DFT results

## V_S + Cl near the interface of amorphous HfO2 on single-layer WS2, 1.5 Å from interface 1, on the WS2 monolayer side
HSE06+D3(BJ) results
remark: one site in one model; a metastable level; includes a wider rearrangement of the stack; its depth differs with its charge; this method missed its lab check
0/-1 transition energy above the valence-band top of single-layer WS2: 1.36 eV